Simulation summary

| crystal | space group | case | functional | remark | result | experiment |
|---|---|---|---|---|---|---|
| MnGa2S2O2 | C2 | - | M05-2X | not the ground state | largest on-site spin moment 4.553 Bohr magnetons | - |
| YNbSi | P4/nmm | - | r2SCAN | - | heat of formation -0.70 eV per atom | - |
| Hg6ZnS2Se5 | R3m | +2.25% shear strain between [0001] and [1-100] | PET-MAD-S 1.6 (machine-learned potential) | without LO-TO splitting | highest-frequency Γ mode without LO–TO splitting 253 cm^-1 | - |
| Al7P2As3Sb2 | R3m | - | PET-OMAD-S+D3(BJ) (machine-learned potential) | - | average volume per atom 23.1 Å³ per atom | - |
| NbSi3C3Sn | Pm | - | PET-OMAD-S (machine-learned potential) | without LO-TO splitting | highest-frequency Γ mode without LO–TO splitting 865 cm^-1 | - |
| Hf2ZnCu | P4/mmm | - | PBEsol | - | mean density of states in a window of roughly ±0.2 eV centred on E_F 1.027 states/eV per atom; average Fermi velocity 2.334 10⁵ m/s; isotropic shear modulus μ (Hill approximation) 34.74 GPa; E_VRH 95.86 GPa; elastic modulus C11 155.4 GPa; elastic modulus C12 118.7 GPa | - |
| Sc2AgSi2 | P4/mbm | - | PET-OMAD-S (machine-learned potential) | - | K_0 97 GPa | - |
| RbMg4Sb3 | R-3m | - | PBEsol | - | heat of formation -0.45 eV per atom | - |
| VInSbF6 | P3 | -1% biaxial strain in the (0001) plane | LDA | - | largest on-site spin moment 2.966 Bohr magnetons | - |
| Al5PSb4 | R3m | - | r2SCAN | - | directional harmonic mean hole mass ⟨1/m_h*⟩⁻¹ 0.231 m₀ | - |
| Nb3Pd | Pm-3n | - | PBEsol | - | lowest zone-center optical phonon frequency (negative if imaginary) 82.39 cm^-1 | - |
| HfZrZn2Cu2Al2 | P-4m2 | - | r2SCAN+SOC | - | average volume per atom 15.4 Å³ per atom | - |
| scheelite-type LuVO4 | - | +4.5% shear strain between [100] and [001] | r2SCAN+rVV10+SOC | - | computed band-gap energy 2.92 eV | unstrained LuVO4 (I41/amd): band gap = 3.8 eV (single crystal) |
| RbAsS2 | Cc | +2% biaxial strain in the (010) plane | PBEsol | without LO-TO splitting | highest-frequency Γ mode without LO–TO splitting 425 cm^-1 | - |
| Ga2AlPSb2 | P3m1 | +1.5% uniaxial strain along [1-100] | r2SCAN | - | average volume per atom 26.3 Å³ per atom | - |
| Rb4HgP2 | R-3m | - | GAM | - | average volume per atom 41.7 Å³ per atom | - |
| Ga6AlAsSb6 | Imm2 | +0.5% uniaxial strain along [100] | optB86b-vdW | doubtful: the gap is so narrow that the bands may be crossed or inverted | computed smallest valence-to-conduction band gap at the same k-point 0.060 eV | - |
| Cs2PdH2 | I4/mmm | - | PBEsol | - | elastic modulus C44 -0.33 GPa | - |
| ScLaPt2Al2 | P-3m1 | at 8 GPa | BLYP | - | average volume per atom 19.8 Å³ per atom | - |
| PbNbO3 | Pm-3m | on the lattice of BaNbO3 | r2SCAN-L | - | mean density of states in a window of roughly ±0.2 eV centred on E_F 0.421 states/eV per atom | - |
| MgMnNi4Au2N2 | I4/mmm | - | HSE12s | not the ground state | net spin moment 0.60 μ_B/atom | - |
| TlAl3P4 | P3m1 | - | PBEsol | - | conduction-band effective mass 0.38 m₀ | - |
| Mg2ZnSSeTe | C2 | - | MACE-MPA-0 (machine-learned potential) | - | average volume per atom 26.9 Å³ per atom | - |
| Ba2SrCaSe4 | P2/m | - | PBEsol | - | K_0 44 GPa | - |
| Sr2SeH2 | I4/mmm | - | MACE-MPA-0 (machine-learned potential) | - | K_0 34 GPa | - |
| BeCd2Te3 | P3m1 | +1.2% biaxial strain in the (0001) plane | r2SCAN | without LO-TO splitting | highest-frequency Γ mode without LO–TO splitting 472 cm^-1 | - |
| Fr2PdH6 | Fm-3m | - | PBEsol | - | lowest zone-center optical phonon frequency (negative if imaginary) 43.62 cm^-1; average high-frequency dielectric constant 3.023; n_∞ (orientational average) 1.739; birefringence (n_e − n_o) 0.000 | - |
| MgYPd4 | F-43m | - | PET-OMat-S (machine-learned potential) | - | average volume per atom 18.1 Å³ per atom | - |
| P4SeTe5 | C2/m | - | PET-OMat-S (machine-learned potential) | - | heat of formation 0.17 eV per atom | - |
| BaSrPb4Te6 | C2/m | -3.6% uniaxial strain along [010] | rev-vdW-DF2 | - | computed smallest valence-to-conduction band gap at the same k-point 1.209 eV | - |
| hafnon (HfSiO4) | - | +2% biaxial strain in the (110) plane | r2SCAN0 | - | computed smallest valence-to-conduction band gap at the same k-point 8.756 eV; energy difference ΔE with respect to the unstrained lattice 9.555 meV per atom; average in-plane normal stress (+ tensile, − compressive) 7.106 GPa | - |
| Hg3Zn2SeTe4 | R3m | - | r2SCAN | - | a-axis lattice constant 4.453 Å; c-axis lattice parameter 54.93 Å; crystal density 6.981 g/cm3; average nearest-neighbour interatomic distance 2.697 Å | - |